{"compound": "RuPtO4", "space_group": "I4_1md, No. 109", "system": "neutral platinum vacancy (V_{Pt}), periodic cell with 24 atoms", "method": "DFT (LDA)", "density of states N(E) averaged over approximately EF ± 0.4 eV [states/eV per atom]": 0.566}
{"compound": "AgCu8In3", "space_group": "P3m1, No. 156", "system": "tin substituting for indium (Sn_{In}) (next to 3 Ag, 12 Cu and 1 In), 1 of 9 replaced", "method": "DFT-PBEsol", "density of states N(E) averaged over approximately EF ± 0.4 eV [states/eV per atom]": 0.300}
{"compound": "rock-salt indium(II) telluride", "system": "aluminum substituting for indium (Al_{In}), 1 of 16 replaced", "method": "DFT-PBEsol", "density of states N(E) averaged over approximately EF ± 0.4 eV [states/eV per atom]": 0.429}
{"compound": "TiIr2In", "space_group": "I4/mmm, No. 139", "system": "hafnium substituting for titanium (Hf_{Ti}), 12.5% Hf substitution", "method": "rev-vdW-DF2", "density of states N(E) averaged over approximately EF ± 0.4 eV [states/eV per atom]": 0.305}
{"compound": "MgRhPdGa", "space_group": "F-43m, No. 216", "system": "neutral gallium-on-palladium antisite (Ga_{Pd}), periodic cell with 32 atoms", "method": "SCAN", "density of states N(E) averaged over approximately EF ± 0.4 eV [states/eV per atom]": 0.412}
{"compound": "AgBiSTe", "space_group": "P4/nmm, No. 129", "system": "lead substituting for bismuth (Pb_{Bi}), 1 of 8 replaced", "method": "PBEsol+D3(BJ)", "density of states N(E) averaged over approximately EF ± 0.4 eV [states/eV per atom]": 0.391}
{"compound": "La3Ru", "space_group": "Pnma, No. 62", "system": "zirconium substituting for lanthanum (Zr_{La}) (site 1 of 2), 8.33% Zr substitution", "method": "DFT (r2SCAN)", "density of states N(E) averaged over approximately EF ± 0.4 eV [states/eV per atom]": 1.110}
{"compound": "Ti2Ir2Co2ZnAl", "space_group": "P-4m2, No. 115", "method": "DFT-PBEsol", "density of states N(E) averaged over approximately EF ± 0.4 eV [states/eV per atom]": 0.459, "degree of spin polarisation around EF [%]": 38.46, "largest on-site spin moment [μB]": 0.559}
{"compound": "MgPt7", "space_group": "Fm-3m", "system": "Ag substituting for Pt (next to 12 Pt), 1 in 28", "method": "r2SCAN+SOC", "density of states N(E) averaged over approximately EF ± 0.4 eV [states/eV per atom]": 0.916}
{"compound": "Ga4AlN2As3", "space_group": "R3m, No. 160", "method": "hybrid DFT (HSE06)", "density of states N(E) averaged over approximately EF ± 0.4 eV [states/eV per atom]": 0.048}
{"compound": "ordered Ba0.5Ca0.5RhGe", "space_group": "P4mm, No. 99", "system": "neutral germanium-on-rhodium antisite (Ge_{Rh}), periodic cell with 24 atoms", "method": "DFT (r2SCAN)", "density of states N(E) averaged over approximately EF ± 0.4 eV [states/eV per atom]": 0.558}
{"compound": "Hf3Zr3CN3", "space_group": "P1", "system": "neutral Hf-on-Zr antisite (next to 2 C and 4 N), 30-atom cell", "method": "optB88-vdW", "density of states N(E) averaged over approximately EF ± 0.4 eV [states/eV per atom]": 0.558}
{"compound": "MgLaZn2In", "space_group": "I-4m2, No. 119", "method": "DFT-PBEsol", "density of states N(E) averaged over approximately EF ± 0.4 eV [states/eV per atom]": 0.567}
{"compound": "Sn5Ge3Si4", "space_group": "Pm, No. 6", "system": "gallium substituting for silicon (Ga_{Si}) (next to 2 Ge and 2 Si), 1 of 8 replaced", "method": "DFT (LDA)", "density of states N(E) averaged over approximately EF ± 0.4 eV [states/eV per atom]": 0.141}
{"compound": "Cu2Al3", "space_group": "P-3m1, No. 164", "system": "lead substituting for copper (Pb_{Cu}), 1 of 12 replaced", "method": "r2SCAN-L", "density of states N(E) averaged over approximately EF ± 0.4 eV [states/eV per atom]": 0.287}
{"compound": "Cu3Au-type TiIr3", "system": "tungsten substituting for iridium (W_{Ir}), 8.33% W substitution", "method": "DFT (r2SCAN)", "density of states N(E) averaged over approximately EF ± 0.4 eV [states/eV per atom]": 0.612}
{"compound": "Cu2In3", "space_group": "P-3m1, No. 164", "system": "neutral indium vacancy (V_{In}) (6-fold site), periodic cell with 30 atoms", "method": "DFT-PBEsol", "density of states N(E) averaged over approximately EF ± 0.4 eV [states/eV per atom]": 0.354}
{"compound": "Y4Au3Al", "space_group": "Pmm2, No. 25", "system": "neutral aluminum vacancy (V_{Al}), periodic cell with 32 atoms", "method": "DFT-PBEsol", "density of states N(E) averaged over approximately EF ± 0.4 eV [states/eV per atom]": 0.852}
{"compound": "Pt2Se3", "space_group": "C2/m, No. 12", "system": "neutral platinum vacancy (V_{Pt}) (next to 6 Se), periodic cell with 30 atoms", "method": "r2SCAN-L", "density of states N(E) averaged over approximately EF ± 0.4 eV [states/eV per atom]": 0.470}
{"compound": "Ag2Cu3Al8", "space_group": "Cmmm, No. 65", "method": "optB86b-vdW", "density of states N(E) averaged over approximately EF ± 0.4 eV [states/eV per atom]": 0.258}
{"compound": "NbMoS2Se2", "space_group": "Imm2", "system": "As substituting for S (next to 3 Nb), 1 in 8", "method": "r2SCAN+D3(BJ)", "density of states N(E) averaged over approximately EF ± 0.4 eV [states/eV per atom]": 0.370}
{"compound": "ZrPtSe2Te2", "space_group": "P-3m1, No. 164", "system": "neutral selenium-on-tellurium antisite (Se_{Te}), periodic cell with 24 atoms", "method": "DFT (LDA)", "density of states N(E) averaged over approximately EF ± 0.4 eV [states/eV per atom]": 0.320}
{"compound": "Hf3Ge2", "space_group": "P4/mbm", "system": "Sr substituting for Hf (4-fold site), 1 in 18", "method": "DFT-PBEsol", "density of states N(E) averaged over approximately EF ± 0.4 eV [states/eV per atom]": 0.632}
{"compound": "Hf2Zr2C3", "space_group": "P-1", "system": "N substituting for C (next to 3 Hf and 3 Zr), 1 in 12", "method": "hybrid DFT (HSE06)", "density of states N(E) averaged over approximately EF ± 0.4 eV [states/eV per atom]": 0.274}